Simulation summary

r2SCAN+rVV10 predicts that the band of the Si-O stretch of O bonded to Hf and Si (mixed with the C-C stretch of CH3 bonded to C; the higher in wavenumber of 2 such; one mode per cell) at the reacting site before the step (O)2Hf(NEtMe)2* + H2O → (O)2Hf(NEtMe)(OH)* + HNEtMe (earlier: Hf(NEtMe)4 binds at O-H and loses NEtMe as HNEtMe, then the grafted group loses NEtMe as HNEtMe to another O-H) on a-SiO$_2$ (4.1 OH/nm²) (1.5 nm² surface cell) (remark: such values missed their lab check in r2SCAN+rVV10; one small patch, and a learned potential made the glass) has a harmonic wavenumber of 1065 cm-1.